Calculated properties

Within r2SCAN+rVV10, In₂P₂Zn in Cm, No. 8 is found to have a shear modulus of elasticity of 11 GPa and an elastic modulus (E) of 29 GPa.
Gd₃N₆Ta₂ in I4/mmm, No. 139 was studied in DFT (r2SCAN), where its shear modulus of elasticity equals 92 GPa and its elastic modulus (E) equals 237 GPa.
LuNi₂ Laves phase in Fd3̄m, No. 227 was studied in DFT (r2SCAN), where its shear modulus of elasticity equals 58.7 GPa and its elastic modulus (E) equals 155 GPa.
Within DFT-PBE, tetragonal sodium tetrathioantimonate in P4̄2₁c, No. 114 is found to have a shear modulus of elasticity of 7.1 GPa and an elastic modulus (E) of 19 GPa.
PdSn2Bi in P-3m1 was studied in DFT (r2SCAN), where its shear modulus of elasticity equals 17 GPa and its elastic modulus (E) equals 47 GPa.
Within r2SCAN+rVV10, CsN₃OP₂ in Imma, No. 74 is found to have a shear modulus of elasticity of 75 GPa.
AlSc₂Si₂ in P4/mbm, No. 127 was studied in DFT (r2SCAN), where its shear modulus of elasticity equals 80 GPa and its elastic modulus (E) equals 193 GPa.
TlYZr3S8 in R-3m was studied in r2SCAN+rVV10, where its shear modulus of elasticity equals 20 GPa and its elastic modulus (E) equals 48 GPa.
Within DFT (r2SCAN), RhPdBi4 in Cm is found to have a shear modulus of elasticity of 16 GPa and an elastic modulus (E) of 44 GPa.
BaC₂N₄Pb in R3̄m, No. 166 was studied in DFT (r2SCAN), where its shear modulus of elasticity equals 12 GPa and its elastic modulus (E) equals 35 GPa.
Within DFT-PBE, Ni6As in R-3 is found to have a shear modulus of elasticity of 47 GPa and an elastic modulus (E) of 131 GPa.
O-form phosphoric anhydride was studied in r2SCAN+rVV10, where its shear modulus of elasticity equals 28 GPa and its elastic modulus (E) equals 70 GPa. Measurements on P2O5 (amorphous) find a shear modulus of 12.1 GPa and a Young's modulus of 31.1 GPa.
Within r2SCAN+U, BeO₃Ti₂ in Amm2, No. 38 (spin-unpolarized) is found to have a shear modulus of elasticity of 90.3 GPa and an elastic modulus (E) of 237 GPa.
C₂Cr₃N in R3̄m, No. 166 was studied in DFT-PBE, where its shear modulus of elasticity equals 247 GPa and its elastic modulus (E) equals 594 GPa.
Ti2CO in I41/amd was studied in DFT (r2SCAN), where its shear modulus of elasticity equals 168.5 GPa and its elastic modulus (E) equals 410 GPa.
Within DFT-PBE, ThCr2Si2-type Co₂PrSi₂ is found to have a shear modulus of elasticity of 85 GPa and an elastic modulus (E) of 209 GPa.
Mg4Au5Sn4 in P-43m was studied in DFT-PBE, where its shear modulus of elasticity equals 23 GPa and its elastic modulus (E) equals 62 GPa.
NaOSr₂ in Cmme, No. 67 was studied in DFT (r2SCAN), where its shear modulus of elasticity equals 7 GPa and its elastic modulus (E) equals 17 GPa.
BaLa₂O₄ in Fd3̄m, No. 227 was studied in DFT (r2SCAN), where its shear modulus of elasticity equals 28 GPa and its elastic modulus (E) equals 76 GPa.
Within DFT-PBE, CoCr in P4/mmm, No. 123 is found to have a shear modulus of elasticity of 143 GPa and an elastic modulus (E) of 362 GPa.
GeNi₄Sn in Pmn2₁, No. 31 was studied in DFT (r2SCAN), where its shear modulus of elasticity equals 33.9 GPa and its elastic modulus (E) equals 95 GPa.
F₆GaTl₃ in C2/m, No. 12 was studied in r2SCAN+rVV10, where its shear modulus of elasticity equals 8 GPa and its elastic modulus (E) equals 22 GPa.
GaNi₉ in Amm2, No. 38 was studied in DFT-PBE, where its shear modulus of elasticity equals 68 GPa and its elastic modulus (E) equals 182 GPa.
Within r2SCAN+rVV10, CsNa₂Sb in Fm3̄m, No. 225 is found to have a shear modulus of elasticity of 11 GPa and an elastic modulus (E) of 27 GPa.